With PBEsol, we obtain for Ag migration along the Σ5 (310)[001] symmetric tilt grain boundary in fcc Au (remark: the same calculation in r2SCAN missed its lab check; may depend on the cell's width) a vacancy-mediated migration barrier of substitutional Ag on Au sites along [13̄0], as an Ag–vacancy pair of 0.80 eV, a silver interstitial or interstitialcy migration barrier in the [001] direction of 0.44 eV and a silver interstitial or interstitialcy migration barrier in the [13̄0] direction of 0.44 eV.